Calculated properties

Q: What does DFT (r2SCAN) give for a Ga atom (bonded to 4 O at 1.81 to 1.97 Å) in low-density amorphous structure of InGaZnO4 at 4.75 grams per cubic centimetre (defect-free, quenched sample 7) (remark: such values missed their lab check; a learned potential made the glass)?
A: The ⁷¹Ga C_Q is 48.0 MHz and the asymmetry ηQ of the quadrupole coupling tensor is 0.67.